DFT results

formula  system  functional  remark  theoretical tensile strength change compared with the solute-free boundary [%]
Si substituting for Mo at the Σ9 (114)[1-10] symmetric tilt grain boundary in bcc Mo  one Si atom per 0.21 nm² of boundary, pulled along its normal at 0 K with the lateral lattice held, 36-site bicrystal 4.5 Å across at its narrowest with boundaries 14 Å apart  r²SCAN  not checked against measurements; too small to tell from the scatter between runs  -4.0